Simulation summary

| Compound | Space group | Case | Theory | ⟨dNN⟩ [Å] | Vertical distance between the film's topmost and bottommost nuclei [Å] | Shortest interatomic distance [Å] |
|---|---|---|---|---|---|---|
| rutile tin(IV) oxide | - | (0 0 1) facet, d_slab = 8.1 Å | PBE | 2.022 | 6.699 | 1.979 |
| Al4P2AsSb | Cm, monoclinic | (0 1 0) facet, d_slab = 6.1 Å | PBE | 2.413 | 4.945 | 2.332 |